DFT results

## TaWMo₂N₄ in Amm2, No. 38
TPSS results
remark: doubtful: it includes the strain energy of another functional's geometry
E_f: -0.50 eV/atom

## Sc₄Ir₃ in R3̄m, No. 166
DFT (PBEsol) results
lowest Γ-point phonon frequency excluding acoustic modes (imaginary reported as negative): 85.89 cm-1
ab-plane electron-phonon resistivity at 300 K: 22.27 μΩ-cm
c-axis electron-phonon resistivity at 300 K: 20.09 μΩ-cm
dimensionless electron–phonon coupling λel-ph: 0.259
electronic MFP λe (T = 300 K): 7.873 nm